First-principles data

| crystal | space group | system | theory | surface formation energy [J/m^2] |
|---|---|---|---|---|
| Ca6Al7O16 | I-43d | (110) surface | r2SCAN meta-GGA | 1.2 |
| AgCuVO4(011) surface | Pnma | - | r2SCAN meta-GGA | 0.6 |